Calculated properties

Task: estimate the r²SCAN result for Hf2Cu2SnSiAs2 [P-4m2, tetragonal].
Answer: stiffness matrix element C33 177.2 GPa, stiffness matrix element C44 62.90 GPa, Poisson's ratio (Voigt–Reuss–Hill average) 0.266, polycrystalline longitudinal elastic wave velocity vl 4.787 km s⁻¹, S-wave velocity of the polycrystalline material 2.704 km s⁻¹ and θD from the mean sound velocity 348.4 K

Q: What does GGA-PBEsol give for LuSeO3F [P-1] (-0.5% biaxial strain in the (001) plane)?
A: The V/N is 15 Å3/atom.

Task: estimate the GGA-PBEsol result for CaTiNb2O8 [I-4m2, tetragonal].
Answer: hole effective mass mh* harmonically averaged over directions 1.481 m₀ and median energy of optical transitions 6.169 eV

Task: estimate the HSE06+D3 result for CH3GeNO [Pnma, orthorhombic].
Answer: computed Eg (direct) 6.567 eV

Q: What does GGA-PBEsol give for RuNi3Ge2Si2 [Amm2, orthorhombic] (uniaxial strain ∥ [010]: +2%, transverse dimensions constant)?
A: The computed band-gap energy is 0.0 eV.

Q: What does SevenNet-0 (machine-learned potential) give for AuRh7 [Fm-3m, cubic] (under uniaxial strain of +1.2% in the [110] direction)?
A: The strain energy is 1.067 meV atom⁻¹ and the σ (uniaxial, tension positive) is 1.871 GPa.

Task: estimate the RPA@r2SCAN result for rock-salt HgO [Fm-3m, cubic] (remark: doubtful: it includes the strain energy of another functional's geometry).
Answer: relative total energy (Pnma phase taken as zero) 127.4 meV atom⁻¹

Q: What does GGA-PBEsol give for Cs3SO4Cl [P-43m]?
A: The computed band-gap energy is 3.9 eV.

Task: estimate the HSE06 result for CaNa2Se2 [P-3m1, trigonal].
Answer: computed band-gap energy 3.3 eV

Q: What does r2SCAN-L give for Pd7PbSb2 [Fmmm]?
A: The DOS within ~0.2 eV of EF is 0.338 states/eV per atom.

Task: estimate the PET-MAD-S 1.6 (machine-learned potential) result for Ga2Sb4N3P3 [P3m1, trigonal].
Answer: formation energy from the elements 0.2 eV per atom

Q: What does MS-PBEl give for HfZr7C4O [R3m, rhombohedral]?
A: The computed band-gap energy is 0.0 eV.

Task: estimate the HSE06+D3 result for TlGaSSe [P63mc] (+3.6% uniaxial strain along [11-20]).
Answer: computed Eg (direct) 0.774 eV, strain energy 6.780 meV atom⁻¹ and σ (uniaxial, tension positive) 2.302 GPa

Q: What does r²SCAN give for Al2Se3 [Pna21]?
A: The threshold energy for strong absorption (10 per micrometer) is 2.798 eV, the reflectance (589 nm) is 25.86 %, the real part of the complex refractive index at 589 nm is 3.064, the real part of the complex refractive index at 193 nm is 2.387 and the extinction coefficient at 193 nm is 2.193.

Q: What does HSE06 give for ScIr2Ga4 [R-3m, rhombohedral]?
A: The V/N is 16 Å3/atom.

Q: What does r2SCAN+D3(BJ) give for C7H7ClO4 [P-1, triclinic]?
A: The computed Eg (direct) is 3.046 eV.